Calculated properties

When TiTaGaC (P-3m1) (ε_biax = +3% in the (0001) plane, all other strains zero) is calculated with r²SCAN, the electronic DOS in a window of about ±0.2 eV centered on the Fermi energy is 0.320 states/eV per atom, the strain energy is 31.74 meV atom⁻¹ and the half-trace of the in-plane stress tensor (compression negative) is 11.39 GPa.

We ran HSE on Ag2Cu (P4/mmm) and found that its electronic DOS in a window of about ±0.2 eV centered on the Fermi energy is 0.233 states/eV per atom.

When Al2ScSn (P4/mmm) (at the lattice parameters of Mg2ScSn) is calculated with r²SCAN, the electronic DOS in a window of about ±0.2 eV centered on the Fermi energy is 0.501 states/eV per atom, the ħω_p (directional average) is 6.502 eV, the ab-plane unscreened plasma frequency is 6.186 eV, the intraband plasma energy for polarisation parallel to the c axis is 7.092 eV, the direction-averaged ρλ is 11.01 10⁻¹⁶ Ω m² and the resistivity–mean free path product in the basal plane is 12.29 10⁻¹⁶ Ω m².

We ran HSE on PdNiSi2 (Pmn21) and found that its electronic DOS in a window of about ±0.2 eV centered on the Fermi energy is 0.203 states/eV per atom.